compound & symmetry & system & functional & surface energy γ [J/m^2] & lab value \\
\hline
Mn2NbSe6 & C2/m & (40-1) surface, ending in Se (out of MnSe) over Mn (out of MnSe) and Se & r²SCAN+rVV10 & 0.3 & - \\
Eu$_{2}$PI & R$\bar{3}$m & (10$\bar{1}$1) surface plane, terminated by a half-occupied layer of I, with Eu beneath & r²SCAN+rVV10 & 0.8 & - \\
melilite-type ZnSr$_{2}$Ge$_{2}$OS$_{6}$ & - & (110) surface plane, terminated by a half-occupied layer of Zn, with 2 S beneath & r2SCAN meta-GGA & 0.6 & - \\
calcium metaborate & Pbcn & (101) surface plane, terminated by a half-occupied layer of O, with BO, O, BO, 2 Ca, BO, O, BO and 2 O beneath & r2SCAN meta-GGA & 0.7 & - \\
lacunar spinel V$_{4}$GaS$_{8}$ & F$\bar{4}$3m & (110) surface plane, S-terminated, with S and V beneath & r2SCAN meta-GGA & 0.6 & - \\
NaCl-type zirconium monoarsenide & - & (100) surface plane, ZrAs-terminated, with ZrAs beneath & r2SCAN meta-GGA & 0.7 & - \\
hexagonal close-packed aluminum & - & (10$\bar{1}$0) surface plane, Al-terminated, with Al beneath & r2SCAN meta-GGA & 0.9 & Al (Fm-3m): mean surface energy = 1.08 J/m² (polycrystal) \\
C14 Zn$_{2}$Mg & - & (10$\bar{1}$1) surface plane, terminated by a half-occupied layer of Zn, with 2 Zn beneath & r2SCAN meta-GGA & 1.1 & - \\
CaSiP$_{2}$O$_{8}$ & C2/m & (11$\bar{2}$) surface plane, O-terminated, with O beneath & r2SCAN meta-GGA & 0.7 & - \\
Mg2Si & Fm-3m & (331) surface, ending in Mg over Si & r2SCAN meta-GGA & 0.8 & - \\
V$_{5}$La$_{4}$Si$_{4}$O$_{22}$ & C2/m & (010) surface plane, terminated by a half-occupied layer of V$_{2}$O$_{12}$, with La$_{4}$V$_{3}$Si$_{4}$O$_{10}$ beneath & r2SCAN meta-GGA & 1.6 & - \\
BiInPd$_{2}$Hf$_{2}$ & I$\bar{4}$2d & (101) surface plane, terminated by a half-occupied layer of Pd, with HfBi, Pd and HfIn beneath & r2SCAN meta-GGA & 1.5 & - \\